ScYO3 (space group R3c)
functional: r2SCAN
remark: doubtful
direction-averaged hole mass mh (harmonic mean): 2.039 m_e

W3AlC2 (space group P63/mmc)
functional: PBEsol
K0: 254 GPa

Co4SO7 (space group I-4m2)
functional: PBE+U
largest on-site spin moment: 2.480 μB

Rb5AgTe3 (space group P-62m)
functional: HSE06@PBE
theoretical direct band gap: 1.828 eV